Simulation summary

r2SCAN on HSE06 geometries gives a pair made of a silicon-site vacancy and interstitial fluorine (V_Si–F_i) in 4H-carborundum (4H polytype, charge 0, spin 3/2, on the hexagonal site of Si, about Cs symmetry, nucleus: F with 1 C at 1.44 Å, part of the defect, 2.45 Å from the atom with the most spin) (remark: a state with opposed spins is lower; not HSE06's ground state) a ∫(ρ↑ − ρ↓) dV over the atom's Voronoi cell of 0.132 electrons.
r2SCAN on HSE06 geometries gives Ge on Si's site next to interstitial C in diamond cubic Si (space group Fd-3m) (charge +1, spin 1/2, about Cs symmetry, nucleus: Si with 4 Si at 2.34 to 2.36 Å, 3.31 Å from the atom with the most spin, mean of 2 alike) (remark: sensitive to the k-mesh) a ∫(ρ↑ − ρ↓) dV over the atom's Voronoi cell of 0.037 electrons.
PBEsol on HSE06 geometries gives a pair made of an aluminum-on-silicon substitution and a fluorine-on-oxygen substitution (Al_Si–F_O) in alpha-quartz silicon(IV) oxide (space group P3221) (charge +1, spin 1/2, about C1 symmetry, nucleus: Si with 4 O at 1.59 to 1.65 Å, 1.65 Å from the atom with the most spin) (remark: HSE06, which gave the structure, may spread the hole too far) a ∫(ρ↑ − ρ↓) dV over the atom's Voronoi cell of -0.006 electrons.
DD-PBE0 on HSE06 geometries gives a vacancy of In in zinc-blende InP (space group F-43m) (charge 0, spin 1/2, about Cs symmetry, nucleus: P with 4 In at 2.54 to 2.60 Å, 2.6 Å from the atom with the most spin, mean of 2 alike) (remark: a lower, rearranged state exists; the state is in doubt) a ∫(ρ↑ − ρ↓) dV over the atom's Voronoi cell of 0.062 electrons.
r2SCAN on HSE06 geometries gives Al on Hf's site in monoclinic HfO2 (space group P21/c) (charge +1, spin 1, about C1 symmetry, nucleus: Hf with 7 O at 2.03 to 2.25 Å, 2.25 Å from the atom with the most spin) (remark: a lower, rearranged state exists) a ∫(ρ↑ − ρ↓) dV over the atom's Voronoi cell of -0.021 electrons.
DD-PBE0 on HSE06 geometries predicts that an arsenic-on-nitrogen substitution (As_N) in β-trisilicon tetranitride (space group P63/m) (charge -3, spin 1/2, on the N site with 3 Si at a mean 1.74 Å, about C1 symmetry, nucleus: Si with 3 N at 1.78 to 1.84 Å and 1 As at 2.33 Å, 2.33 Å from the atom with the most spin) (remark: this charge is never the stable one) has a ∫(ρ↑ − ρ↓) dV over the atom's Voronoi cell of 0.167 electrons.